Computed values

| compound | case | functional | remark | result |
|---|---|---|---|---|
| regular Si-Si bond with added F near the interface of SiO2 on Si(001) | within non-crystalline SiO2, 0.2 Å from interface no. 2 | TASK | one site in one model; a metastable level in HSE06; the passivant doesn't stay bonded at the defect; the same calculation in HSE06 missed its lab check | defect level (+1/0) above E_V of silicon 0.67 eV; defect level (0/-1) above E_V of silicon 0.19 eV |
| Si dangling bond (three Si back bonds) near the interface of Al-doped HfO2/SiO2/Si(001) | 0.7 Å deep in Si, interface 4, bottom Si(001)/SiO2 interface | TASK | one site in one model; the same calculation in HSE06 failed its lab check | defect level (0/-1) above E_V of silicon 0.85 eV |
| V_O near the HfO2/Si(001) interface | 0.3 Å into the amorphous HfO2 from interface 1, the upper (001) face of Si against HfO2 | r2SCAN meta-GGA | one site in one model; one charge is only metastable; a lower structure may be missing; the same calculation in HSE06 missed its lab check | defect level (+2/+1) above E_V of silicon -0.17 eV |
| H interstitial near the Si(001) interface with Si3N4 | Δz = 0.2 Å into Si from interface 2, 1 N bonded in the +1 state, 1 Si in the -1 state | HISS | one site in one model; one charge is only metastable; includes a wider rearrangement of the stack; its depth differs with its charge; the same calculation in HSE06 missed its lab check | defect level (+1/0) above E_V of silicon 3.68 eV; defect level (+1/-1) above E_V of silicon 1.93 eV |